Calculated properties

Calculations on NbTaVC3 (I4mm, #107) with MACE-MPA-0 (machine-learned potential) yield a formation energy from the elements of -0.5 eV atom⁻¹.

Calculations on Ag3RhSc2Mg2 (I4/mmm, #139) with HSE06 yield a formation energy from the elements of -0.4 eV atom⁻¹.

With PBEsol, we obtain for pilsenite (Bi4Te3) a formation energy from the elements of -0.2 eV atom⁻¹.

Calculations on Co6NiTi (Fm-3m, #225) with PBEsol yield a formation energy from the elements of -0.1 eV atom⁻¹.

With HSE06, we obtain for In2AuNi2 (P4/mbm, #127) (remark: doubtful: it includes the strain energy of another functional's geometry) a formation energy from the elements of -0.2 eV atom⁻¹.

With PET-OMat-S (machine-learned potential), we obtain for Ga2Pd2GdSi (Cmmm, #65) a formation energy from the elements of -0.7 eV atom⁻¹.

With PBEsol, we obtain for HgCdS2 (P3m1, #156) a formation energy from the elements of -0.4 eV atom⁻¹.

Calculations on Na6AsPS8 (Pm, #6) with AM05 yield a formation energy from the elements of -0.8 eV atom⁻¹.

Calculations on Ni6Pt2Co3FeV4 (C2, #5) with r2SCAN yield a formation energy from the elements of -0.2 eV atom⁻¹.

Calculations on Au2CaSiSe4 (I222, #23) with r2SCAN yield a formation energy from the elements of -0.8 eV atom⁻¹.

Calculations on BaHAt (P4/nmm, #129) with PBEsol yield a formation energy from the elements of -1.2 eV atom⁻¹.

With MS0, we obtain for MgHgCdO3 (Cc, #9) (remark: doubtful: it includes the strain energy of another functional's geometry) a formation energy from the elements of -1.4 eV atom⁻¹.

With SOGGA, we obtain for Mo5Ta3 (Im-3m, #229) a formation energy from the elements of -0.2 eV atom⁻¹.

Calculations on Sn3SiGe (Imm2, #44) with PBEsol yield a formation energy from the elements of 0.1 eV atom⁻¹.

Calculations on Mo3TaSe2S4Te2 (Cm, #8) with HSE06+D3(BJ) (remark: doubtful: it includes the strain energy of another functional's geometry) yield a formation energy from the elements of -0.8 eV atom⁻¹.

Calculations on Hg6CdSeTe6 (Imm2, #44) with LDA (remark: doubtful: it includes the strain energy of another functional's geometry) yield a formation energy from the elements of -0.2 eV atom⁻¹.

With HSE06, we obtain for Ni4Ti3ZrGe4 (P-43m, #215) a formation energy from the elements of -0.8 eV atom⁻¹.

With PBEsol, we obtain for Ag2CuSn3 (R-3c, #167) a formation energy from the elements of 0.0 eV atom⁻¹.

With LDA, we obtain for LiAuAgPO4 (I-4, #82) (remark: doubtful: it includes the strain energy of another functional's geometry) a formation energy from the elements of -1.5 eV atom⁻¹.

With TM, we obtain for Sc5GeSe5 (C2/m, #12) (remark: doubtful: it includes the strain energy of another functional's geometry) a formation energy from the elements of -1.6 eV atom⁻¹.

Calculations on Ag2AuPt (P-6m2, #187) with HSE06 (remark: doubtful: it includes the strain energy of another functional's geometry) yield a formation energy from the elements of -0.1 eV atom⁻¹.

Calculations on Ga3Al2N3As2 (C2, #5) with r2SCAN yield a formation energy from the elements of -0.6 eV atom⁻¹.

With mBEEF, we obtain for Al2NbTaF10 (C2/m, #12) (remark: doubtful: it includes the strain energy of another functional's geometry) a formation energy from the elements of -2.7 eV atom⁻¹.

With r2SCAN, we obtain for Zn3ZrSc (Cmcm, #63) a formation energy from the elements of -0.3 eV atom⁻¹.

Calculations on VTi2Si2 (P4/mbm, #127) with PET-MAD-S 1.6 (machine-learned potential) yield a formation energy from the elements of -0.8 eV atom⁻¹.

Calculations on AlAg2Ba (P6_3/mmc, #194) with r²SCAN+SOC (remark: doubtful: it includes the strain energy of another functional's geometry) yield a formation energy from the elements of -0.3 eV atom⁻¹.

Calculations on HfY4C3N2 (Cm, #8) with r2SCAN yield a formation energy from the elements of -1.0 eV atom⁻¹.

With rev-vdW-DF2, we obtain for In4Se3S (P3m1, #156) a formation energy from the elements of -0.5 eV atom⁻¹.

With optB86b-vdW, we obtain for AgBrCl (Cm, #8) (remark: doubtful: it includes the strain energy of another functional's geometry) a formation energy from the elements of -0.5 eV atom⁻¹.

With r²SCAN+rVV10, we obtain for TiNiLa2O6 (R-3, #148) (remark: not the ground state; doubtful: it includes the strain energy of another functional's geometry) a formation energy from the elements of -3.3 eV atom⁻¹.

Calculations on In2Ti3 (R-3m, #166) with PET-OMat-S (machine-learned potential) yield a formation energy from the elements of -0.1 eV atom⁻¹.

Calculations on Zn2K2Rb2SiGe (Amm2, #38) with r2SCAN yield a formation energy from the elements of -0.1 eV atom⁻¹.